Calculated properties

Within r2SCAN, Mg14SnBi (Amm2) is found to have a number of electrons in occupied 5s states per Sn atom of 1.8, a DOS-weighted average of E − EF over occupied Sn 5s states of -7.25 eV, a number of electrons in occupied 5p states per Sn atom of 3.7, a DOS-weighted average of E − EF over occupied Sn 5p states of -3.00 eV, a number of electrons in occupied 6s states per Bi atom of 1.9 and a DOS-weighted average of E − EF over occupied Bi 6s states of -11.40 eV.
Cl1 H2 Ho1 O2 (P2_1/m) was studied in r2SCAN+rVV10, where its stiffness matrix element C44 equals 37.3 GPa, its stiffness matrix element C55 equals 15.9 GPa, its stiffness matrix element C66 equals 59.6 GPa, its stiffness matrix element C15 equals -17.9 GPa, its stiffness matrix element C25 equals 9.9 GPa and its stiffness matrix element C35 equals -8.3 GPa.
Ag1 Cl1 Te1 (C2/m) was studied in r2SCAN+rVV10, where its plasma energy equals 2.40 eV, its rms band velocity at the Fermi level equals 4.33 ×10⁵ m/s, its ρ0λ product equals 40.9 ×10⁻¹⁶ Ω m², its lowest plasma frequency ωp equals 1.00 eV, its maximum plasma frequency equals 3.54 eV and its best-axis ρλ equals 21.6 ×10⁻¹⁶ Ω m².
Ca3 Ni2 P3 (Cmcm) was studied in r2SCAN, where its ratio of absorption cross-section to particle volume for a small sphere suspended in water at wavelengths of 400 to 700 nm equals 17 μm²/μm³ and its ratio of absorption cross-section to particle volume for a small sphere suspended in water at wavelengths of 700 to 1350 nm equals 6.2 μm²/μm³.